Computed values

1. CaPdP₂O₆ (R3, #146): hybrid DFT (HSE06) calculated bandgap energy 2.42 eV
2. KIBr2 (R-3m): SevenNet-l3i5 (machine-learned potential) elastic constant C11 6.58 GPa, elastic constant C12 4.96 GPa, elastic constant C13 7.66 GPa, elastic constant C33 19.04 GPa, elastic constant C44 0.24 GPa
3. NaAg₃ZrTe₄ (P4̄3m, #215): hybrid DFT (HSE06) electron band mass 1.13 mₑ
4. Zr₃ScIn₂Al₂ (I4mm, #107): DFT-PBEsol E_form -0.44 eV atom⁻¹
5. NH₄At (Imm2, #44), +2% biaxial strain in the (001) plane, other dimensions held: DFT (r2SCAN) elastic strain energy 1.008 meV per atom, direction-averaged in-plane stress σ_ip (positive for tension) 0.449 GPa
6. CaPt2BP (I4mm): PET-OMat-S (machine-learned potential) E_form -0.64 eV atom⁻¹
7. MgNi₂Al (P4/mmm, #123), +2.25% uniaxial strain along [110], other dimensions held: DFT-PBEsol (remark: without LO-TO splitting) highest phonon wavenumber at q = 0 (without LO–TO splitting) 320 cm-1
8. Na₂MoF₅ (P4/mmm, #123): hybrid DFT (HSE06) (remark: not the ground state) E_form -2.51 eV atom⁻¹
9. Na₃AgBr₃I (Cm, #8): DFT (r2SCAN) electron band mass 0.38 mₑ
10. Cs₂TlInO₄ (P2/m, #10): DFT-PBEsol static dielectric constant κ 16.1
11. ZrSiSb₂ (Amm2, #38): DFT-PBEsol average volume per atom 21.6 Å³ per atom
12. CsKPdGe2 (P-6m2), +2% biaxial strain in the (10-10) plane: hybrid DFT (HSE06) calculated bandgap energy 0.87 eV
13. Ag3NbS2TeSe (Cm), +1% biaxial strain in the (001) plane: r2SCAN+D3(BJ)-ATM average high-frequency dielectric constant 5.335, static refractive index n(0) averaged over directions 2.310
14. MgHfN2 (I41/amd): DFT (r2SCAN) average volume per atom 11.2 Å³ per atom
15. Sc₄GaN₅ (Immm, #71): DFT (r2SCAN) (remark: without LO-TO splitting) highest phonon wavenumber at q = 0 (without LO–TO splitting) 677 cm-1
16. TaVSn2 (I4mm), at 3 GPa: PET-OMAD-S (machine-learned potential) average volume per atom 19.9 Å³ per atom
17. Be₂Zn₃Se₄Te (R3m, #160): DFT-PBEsol calculated bandgap energy 1.53 eV
18. Y₆ZnGeN₈ (P4̄2m, #111): DFT (r2SCAN) lowest zone-center optical phonon frequency (negative if imaginary) 88.72 cm-1, lattice thermal conductivity (κ_xx + κ_yy + κ_zz)/3 at 300 K 4.683 W/(m K), phonon thermal conductivity κ_ph in the plane normal to c at 300 K 5.036 W/(m K), lattice thermal conductivity κ_L along c at 300 K 3.978 W/(m K), average κ_L at 300 K (isotopically pure) 4.698 W/(m K)
19. Mg₄TeS₃ (P4̄3m, #215): vdW-DF3-opt2 average volume per atom 25.2 Å³ per atom
20. magnesium molybdate (Cmcm, #63): hybrid DFT (HSE06) (remark: doubtful: it includes the strain energy of another functional's geometry) E_form -2.30 eV atom⁻¹ [measured: MgMoO4 (monoclinic, C2/m): formation enthalpy = -1400.4 kJ/mol (298 K)]
21. RbAlSi (P6̄m2, #187): GAM average volume per atom 30.3 Å³ per atom
22. MgScNO (P4/mmm, #123): r2SCANh calculated bandgap energy 1.97 eV
23. LaYIr₂B₂N₂ (P4mm, #99): DFT-PBEsol lowest zone-center optical phonon frequency (negative if imaginary) 95.14 cm-1, phonon contribution to the basal-plane electrical resistivity at 300 K 31.43 μΩ cm, phonon-limited electrical resistivity ρ_c at 300 K 35.21 μΩ cm, electron-phonon coupling constant λ 0.383, electronic MFP λ_e (T = 300 K) 10.27 nm
24. HfV₃S₃Se₅ (Pm, #6), on the lattice of HfPt3S3Se5: HSE06+D3(BJ) calculated bandgap energy 0.00 eV
25. Au2HgSiS3Te (Cm): DFT-PBEsol (remark: without LO-TO splitting) highest phonon wavenumber at q = 0 (without LO–TO splitting) 495 cm-1
26. CoNi2 (I4/mmm), +0.5% biaxial strain in the (001) plane: DFT (r2SCAN) unit-cell parameter a 2.459 angstrom, c lattice constant 10.52 angstrom, D_calc 9.205 g/cm³, average nearest-neighbor distance 2.459 angstrom, d_min(Ni–first shell) 2.459 angstrom, d_max from Ni to its first coordination shell 2.479 angstrom
27. CaMn2NAs (Cmcm): DFT-PBEsol (remark: not the ground state) magnetic moment 0.45 μ_B/atom
28. Cu₂ZnCdV₂O₈ (C2/m, #12), +4.5% biaxial strain in the (001) plane: PET-OMat-S (machine-learned potential) elastic strain energy 23.50 meV per atom, direction-averaged in-plane stress σ_ip (positive for tension) 6.446 GPa
29. In₂ZrF₆ (P3̄m1, #164): hybrid DFT (HSE06) calculated bandgap energy 3.86 eV
30. RbIBr2 (R-3m): AM05 elastic constant C13 5.82 GPa, elastic constant C33 16.91 GPa, elastic constant C44 4.80 GPa, Voigt-Reuss-Hill Poisson ratio ν_VRH 0.339, polycrystalline P-wave velocity 1.996 km s⁻¹, speed of sound (shear waves, polycrystal) 0.984 km s⁻¹
31. ScCuPtSn (F4̄3m, #216): OFR2 average volume per atom 16.8 Å³ per atom
32. Fe₄TiSi₃ (P4/mmm, #123): SevenNet-0 (machine-learned potential) lowest zone-center optical phonon frequency (negative if imaginary) 133.4 cm-1